DFT results

Formula	Space group	Functional	Debye temperature (elastic) [K]
ZrVC2	P4/mmm	PBEsol	796.6